{"formula": "Ba3Mg2Al7", "sg": "R-3m, rhombohedral", "xc": "r2SCAN", "average volume per atom [Å³/atom]": 24.9}
{"formula": "NaLa2PaS6", "sg": "R3, rhombohedral", "xc": "r²SCAN+rVV10", "m_e* (∥ ab) [m₀]": 24, "m_e* along c [m₀]": 31}
{"formula": "V4O3F9", "sg": "P1, triclinic", "xc": "r²SCAN+U", "E_hull [meV atom⁻¹]": 3, "calculated density [g cm⁻³]": 3.50}
{"formula": "SrNi", "sg": "Cmcm, orthorhombic", "xc": "r2SCAN", "Drude plasma energy ħΩ_p [eV]": 2.99, "root mean square (RMS) electron velocity on the Fermi surface [×10⁵ m/s]": 3.93, "ρλ [×10⁻¹⁶ Ω m²]": 23.0, "lowest Drude plasma frequency [eV]": 2.41, "Drude plasma energy (maximum over directions) [eV]": 3.59, "ρλ product along the best axis [×10⁻¹⁶ Ω m²]": 14.3}